DFT results

ordered Sc<sub>0.5</sub>In<sub>0.5</sub>N [No. 166], neutral nitrogen vacancy, 28 atoms per supercell / DFT-r2SCAN / theoretical widest gap near the Fermi level: 1.656 eV / theoretical gap between filled and empty levels: 0.000 eV
Li<sub>2</sub>HCl [No. 166] / DFT-r2SCAN / energy of formation: -1.17 eV/atom
CoVSi(110) [No. 216], film thickness 7.7 Å / DFT-r2SCAN / surface energy: 2.95 J/m2
PbSiAs<sub>2</sub> [No. 160], two-dimensional crystal, 1 ML / PBE+D3(BJ) / theoretical smallest direct gap: 0.302 eV